First-principles data

With DFT-r2SCAN, we obtain for an O atom (bonded to 2 In and 1 Ga; 3.32 Å from the defect) at an O vacancy (charge 0; the missing O was bonded to 1 In, 2 Ga and 1 Zn; nearest metals Ga at 1.5 Å, Ga at 1.7 Å, Zn at 2.2 Å, In at 2.4 Å and Ga at 3.5 Å) in amorphous InGaZnO4 (remark: not checked against measurements; a learned potential made the glass; with the core hole its sign may differ) a ΔE_B(O 1s, initial state) with respect to the pristine-film O average of -0.07 eV and an O 1s binding energy shift in the initial-state approximation, relative to the same atom without the defect of 0.09 eV.

Calculations on an O atom (bonded to 3 In and 1 Zn; 3.46 Å from the defect) at interstitial H (charge -1; as a hydroxyl; nearest metals Ga at 2.3 Å, In at 2.4 Å, In at 2.6 Å, Zn at 2.7 Å and In at 2.7 Å) in amorphous In-Ga-Zn oxide (In:Ga:Zn = 4:1:1) with DFT-r2SCAN (remark: not checked against measurements; a learned potential made the glass; metals trap two of the electrons, and in HSE06 such forms are almost never as stable as charge +1; without the cell's charged background, about 0.2 eV higher per unit of positive charge; with the core hole its sign may differ) yield a ΔE_B(O 1s, initial state) with respect to the pristine-film O average of 0.14 eV and an O 1s binding energy shift in the initial-state approximation, relative to the same atom without the defect of 0.00 eV.